Calculated properties

| compound | symmetry | case | method | result |
|---|---|---|---|---|
| trigonal Ge3Si2Sn | P3m1 | Mg_Sn (site 1 of 2), 1 of 8 replaced | DFT (r2SCAN) | lattice parameter a 4.007 Å; cell parameter along the c axis 20.30 Å; mean distance between the dopant and its 4 nearest neighbours 2.538 Å; change in cell volume per atom -0.745 % |
| monoclinic MoSTe | Cm | 2D form, thickness 1 layer | HSE06@PBE | theoretical smallest valence-to-conduction band gap at the same k-point 1.770 eV |